Simulation summary

At the DFT-r2SCAN level, an In atom (bonded to 6 O; 3.84 Å from the defect) at interstitial H (charge -1; as a hydroxyl; nearest metals Zn at 2.4 Å, Zn at 2.4 Å, Zn at 2.4 Å, Ga at 2.6 Å and In at 2.7 Å) in a-In–Ga–Zn–O with cation ratio In:Ga:Zn = 1:3:2 (remark: such values missed their lab check, which had only other elements; a learned potential made the glass; metals trap two of the electrons, and in HSE06 such forms are almost never as stable as charge +1; includes a lasting rearrangement of the glass; the sign means little, as η is near 1) shows an indium-115 quadrupolar coupling C_Q of 190 MHz and an EFG tensor asymmetry of 0.98.
According to r2SCAN+rVV10, the band of the rock of CH3 bonded to Mo and Si (mixed with the rock of CH3 bonded to Si; the highest in wavenumber of 3 such; one mode per cell) at the reacting site before the step Cl* + SiMe3* → SiMe3Cl (earlier: SiMe3Cl dissociates at its bond to Cl) on bare Mo(110) surface (cell area 1.1 nm²) (remark: not checked against measurements) has an IR band intensity per simulation cell (electric field along the surface normal) of 30 km/mol.
According to r2SCAN molecular dynamics, a PKA on the O sublattice of HfO2 (m-phase baddeleyite, axes a < b < c, monoclinic angle 99°, bound to 3 Hf, 192-atom cell, 0 K, struck atom sent about 3° off [-100], 59° away from pointing at a bonded neighbour, impact parameter 1.0 Å relative to the Hf atom 3.4 Å in front, one simulation at a recoil energy of 42.8 eV) (remark: the pseudopotentials are a few % off in the closest collision) has an excess potential energy over the defect-free crystal at t = 311.99 fs of 19.78 eV and an excess potential energy over the defect-free crystal at t = 469.48 fs of 14.91 eV.
At the rev-vdW-DF2 level, an ordered monolayer of the thiol C12H10S (R-SH → RS* + ½ H2, R = biphenyl-4-yl) on pristine Rh(111) (Γ = 4.6 molecules nm⁻², 2/cell) shows a mean molecule–substrate bond count of 3 per molecule and a mean S_ads–Rh_surf bond length of 2.30 Å.
At the rev-vdW-DF2 level, CNH2 adsorbed on Al/Cu-terminated η2-CuAl(001) (axes b < c < a) shows a net adsorbate charge (Bader partitioning of the electron density) of -1.68 e, a work function change upon adsorption at one adsorbate per 1.23 nm² of -0.35 eV and a wavenumber of the stiffest harmonic adsorbate mode of 3363 cm^-1.
At the HSE06-D3(BJ)//r2SCAN+rVV10 level, the etch reaction 1/2 La2O3(s) + 3 HCl(g) + NH3(g) → LaCl3(NH3)(g) + 1.5 H2O(g) of La2O3 in its bulk form (P-3m1) (remark: only r2SCAN+rVV10 has a lab check's verdict; the last uptake includes an O atom's return to its site) shows an overall reaction energy, normalized per atom removed of -0.66 eV.
At the HSE06 on r2SCAN geometries level, an O atom (bonded to 1 In and 2 Ga; 3.68 Å from the defect) at interstitial H (charge -1; as H on metal; nearest metals Ga at 1.8 Å, In at 2.0 Å, In at 2.7 Å, Ga at 3.2 Å and In at 3.4 Å) in a-InGaO (In:Ga = 1:2) (remark: such values missed their lab check; a learned potential made the glass; usually not the lowest form at this charge) shows a C_Q(¹⁷O) of 5.83 MHz.
At the LDA on r2SCAN+rVV10 geometries level, a shorted capacitor of wurtzite Ga0.67Sc0.33N (0001) between CoAl(110) electrodes (8 cation planes thick, ordered alloy with zigzag chains of the rarer cation, CsCl-type CoAl strained to fit the film, abrupt single-domain model) (remark: not checked against measurements; the electrode is strained by up to 6.6%) shows an electric field across the film thickness (negative when opposing the polarisation) of 3.7 MV/cm.
According to DFT-PBEsol, H atom adsorption on the (111) surface of cubic Co (Fm-3m) (unreconstructed stepped (332) surface, 11.3 Å wide terraces, close-packed B steps with triangular microfacets, H adsorbed in fcc hollows at the terrace center every 7.3 Å parallel to the step, each bound to 3 terrace Co) (remark: converged only to about 0.04 eV) has a work function minus that of the bare surface of -0.01 eV.
At the LAK on r2SCAN geometries level, Mo-substituted ZnO (P63mc, Zn-site dopant fraction 6.25%, dopant concentration 2.6×10²¹ cm⁻³) (dopants neutral and periodically arranged, cell fixed at undoped r2SCAN, Wyckoff site symmetry m, no SOC) (remark: not checked against measurements; another form is close in energy, and other methods may prefer it) shows a Fermi level referenced to the CBM in the charged, jellium-compensated undoped cell with as many conduction electrons of 1.746 eV.
At the PBE0-D3(BJ)//ωB97X-D3(BJ) level, the reactant complex of the gas-phase ligand exchange Nb(CH3)2F3 + Al(CH3)3 → Nb(CH3)3F2 + Al(CH3)2F (singlet) (remark: not checked against measurements) shows a relative enthalpy at 298 K (vs. separated reactants) of -34.6 kJ/mol.
At the DFT-HSE06 level, Ca on Al's site next to interstitial H in wurtzite AlN (P63mc) (charge +1, spin 1/2, about C1 symmetry, nucleus: N with 3 Al at 1.90 to 1.94 Å and 1 Ca at 2.24 Å, with the most spin) shows a ¹⁴N A-tensor eigenvalue of smallest magnitude of -12.9 MHz, a ¹⁴N principal hyperfine coupling constant (middle by magnitude) of -13.0 MHz, a ¹⁴N hyperfine A-tensor eigenvalue with the largest absolute value of 94.4 MHz and a core-polarization contribution to the ¹⁴N isotropic hyperfine coupling constant of -35.5 MHz.